Simulation summary

Task: estimate the rev-vdW-DF2 result for cinnabar (HgS) (space group P3_221).
Answer: directionally averaged hole effective mass (harmonic mean) 1.158 m0

Task: estimate the r²SCAN+D3(BJ) result for monoclinic C12H8AgN5Se3 (space group C2).
Answer: directionally averaged hole effective mass (harmonic mean) 0.628 m0

Q: What does rSCAN give for tetragonal CuInSiTe4 (space group I-4)?
A: The directionally averaged hole effective mass (harmonic mean) is 0.294 m0.

Q: What does r2SCAN give for hexagonal SrNiO3 (space group P6_3/mmc) ((11-20) in-plane biaxial strain of +0.8%) (remark: doubtful)?
A: The directionally averaged hole effective mass (harmonic mean) is 3.705 m0.

Task: estimate the TASK result for orthorhombic GaS (space group Pnnm).
Answer: directionally averaged hole effective mass (harmonic mean) 0.720 m0

Q: What does LAK give for Y4Ti3O12 (space group R-3)?
A: The directionally averaged hole effective mass (harmonic mean) is 1.101 m0.

Q: What does LDA give for triclinic C8H10FNO (space group P-1) (remark: doubtful)?
A: The directionally averaged hole effective mass (harmonic mean) is 8.486 m0.

Task: estimate the SCAN result for tetragonal ZrGeO4 (space group P-4m2) (remark: doubtful).
Answer: directionally averaged hole effective mass (harmonic mean) 1.578 m0